Simulation summary

| compound | symmetry | method | remark | calculated Eg [eV] | experiment |
|---|---|---|---|---|---|
| NbLiTe3O12 | P2, #3 | HSE06 | - | 3.6 | - |
| Ag6BaGe2 | P4/mmm, #123 | HSE06 | - | 0.0 | - |
| Zn2Ca4Sr | P21/m, #11 | r²SCAN | - | 0.0 | - |
| Nb2Zr6O17 | C2, #5 | HSE06 | - | 4.5 | - |
| ZrTe6Cl6 | Pbcm | HSE06 | - | 1.8 | - |
| PtMn2Zr3 | P4/mmm, #123 | r²SCAN | - | 0.0 | - |
| CsNpRuS3 | P21/m | r2SCAN+rVV10 | - | 0.0 | - |
| C3H6N4O5 | P21/c, #14 | HSE06 | - | 5.2 | - |
| ordered Hf0.5Ti0.5O2 | P21212, #18 | GW (G0W0 from r2SCAN) | - | 4.5 | Hf0.5Ti0.5O2 (orthorhombic, Pbcn): optical gap = 3.42 eV (film, annealed, indirect allowed transition, XPS Hf:Ti 0.38:0.62, optical absorption) |
| NaCo(SO4)2 | C2/m | HSE06 | - | 2.2 | - |
| Pr2Li2Ge3 | Cmcm, #63 | r²SCAN | 4f levels left out | 0.0 | - |
| TlPbNpBr6 | Cc | HSE06 | - | 3.2 | - |
| Sn2Pt2TaLa | Pmn21, #31 | HSE06 | - | 0.9 | - |
| τ-boride Ni20Ti3B6 | - | r²SCAN | - | 0.0 | - |
| Rh3FeV2 | Cmmm, #65 | r²SCAN | - | 0.0 | - |
| C7H7Cl2CuN7 | P-1, #2 | HSE06 | - | 2.9 | - |
| CoYLa | Cm, #8 | r²SCAN | - | 0.0 | - |
| GaCd2CuS4 | Cm, #8 | HSE06 | - | 1.1 | - |
| Hg2GeS | R3m, #160 | HSE06 | - | 0.5 | - |
| MgPbAt4 | C2/m | HSE06 | - | 2.6 | - |
| CsBF4 (caesium tetrafluoroborate) | Pnma, #62 | HSE06 | - | 10.0 | - |
| IrLa6Cl11 | C2/m, #12 | HSE06 | - | 1.3 | - |
| C18H12Cl3OP | P-1, #2 | HSE06 | - | 4.5 | - |
| Ti4CeS8 | R-3m, #166 | HSE06 | - | 0.2 | - |
| PtCuLa4Ba2O10 | Cmmm, #65 | HSE06 | - | 3.3 | - |
| Sc4IrAl12 | Im-3m | r²SCAN | - | 0.0 | - |
| Cs2RbInO3 | C2/m | HSE06 | - | 3.6 | - |
| PdTeSe2 | P2/c, #13 | HSE06 | - | 0.0 | - |
| PdC6N4H8Cl2 | P-1, #2 | HSE06 | - | 3.7 | - |
| CuYCaSe3 | P21/m, #11 | r²SCAN | - | 0.8 | - |
| Li2Na3AtO6 | C2/m, #12 | HSE06 | - | 2.9 | - |
| FeCdTl2F6 | Immm, #71 | r2SCAN+U | - | 1.8 | - |